silanol-terminated SiO2(101) in the α-cristobalite structure, αOH = 4.9 OH/nm² (single silanols only), reaction O-Zr(C5H5)(NMe2)2* + H → O-Zr(C5H5)(NMe2)* + HNMe2 (ligand's removal by a hydrogen atom; following O-H* + ZrCp(NMe2)3 → O-Zr(C5H5)(NMe2)2* + HNMe2; the grafted Zr is bonded to one O of the surface), in-plane supercell area 1.63 nm² / r2SCAN+rVV10 / net Bader charge of the reacting Zr atom at the saddle point 2.27 e / net Bader charge of the reacting N atom at the saddle point -1.07 e / net Bader charge of the reacting H atom at the saddle point -0.12 e